An In atom (bonded to 5 O; 3.85 Å from the defect) at interstitial H (charge -1; as H on metal; nearest metals Ga at 1.7 Å, Zn at 1.7 Å, Zn at 3.4 Å, In at 3.6 Å and Zn at 3.6 Å) in low-density non-crystalline InGaZnO4 (mass density 4.75 g/cm³) was studied in HSE06 on r2SCAN geometries (remark: such values missed their lab check, which had only other elements; a learned potential made the glass; usually not the lowest form at this charge), where its ¹¹⁵In C_Q equals 182 MHz.
An In atom (bonded to 5 O at 2.03 to 2.22 Å) in amorphous In-Ga-Zn oxide (In:Ga:Zn = 2:1:1) (defect-free, quenched sample 1) was studied in HSE06 on r2SCAN geometries (remark: such values missed their lab check, which had only other elements; a learned potential made the glass), where its ¹¹⁵In C_Q equals -211 MHz.